Compound & Symmetry & System & Method & Remark & Result \\
\hline
NiAg2Cu4(100) surface & I4mm & 4.1 Å film & MACE-MPA-0 (machine-learned potential) & doubtful: the cells may differ in a second way, such as a distortion that only some of them made, so their differences needn't come from the stated change & surface energy γ 1.31 J m⁻² \\
Sc2Pt5Zn & - & film with its surfaces parallel to the (100) planes, about 8 Å thick (on the ordered crystal's own axes) & DFT (PBEsol) & - & E_vac − EF 4.06 eV \\
TmC3O6H3 & R3m & - & r2SCAN meta-GGA & - & DOS within ~0.4 eV of EF 0.242 states/eV per atom; spin polarization near the Fermi level -99.84 %; maximum atom-resolved spin moment 1.937 μ_B \\
TaNbWMo & - & film with its surfaces parallel to the (110) planes, about 9 Å thick & optPBE-vdW & - & DOS within ~0.2 eV of EF 0.899 states/eV per atom \\
Ag2ClBr(100) surface & Fmm2 & 11.2 Å film & DFT-LDA & doubtful: it includes the strain energy of another functional's geometry & surface energy γ 0.18 J m⁻² \\
Ba2AgSbO6 & I4/m & - & HSE06 hybrid DFT & - & Voigt–Reuss–Hill shear modulus 41.54 GPa; E_VRH 110.9 GPa; C11 221.6 GPa; C12 83.61 GPa; C13 77.78 GPa; C33 127.2 GPa \\
CsBr3 & Pnma & (010) surface, 6.5 Å film & DFT (PBEsol) & - & calculated smallest direct gap 2.364 eV \\
MnBiS2Cl & Pnma & - & PBEsol+DMFT & not the ground state & largest local d moment surviving at long times in the paramagnet 4.822 μ_B; max. instantaneous d moment 4.840 μ_B \\